Computed values

- BaMg$_2$O$_3$ (space group Immm), +0.8% (100) biaxial strain: PBEsol (remark: without LO-TO splitting) highest-frequency Γ mode without LO–TO splitting 504 cm-1